Computed values

a single Cu adatom on Cu(111) with Pd in a quarter of its top layer was studied in r2SCAN+rVV10 (remark: the added element's arrangement is assumed), where its nearest Cu neighbor distance in the transition-state geometry of the most favorable hop equals 2.28 Å, its adatom z coordinate at the saddle point of the easiest hop, with the clean surface's topmost atom at z = 0 equals 1.84 Å, its Bader charge at the transition state of the lowest-barrier hop equals 0.12 e and its absolute value of the Hirshfeld-projected spin moment on the adatom, easiest-hop TS equals 0.00 μB.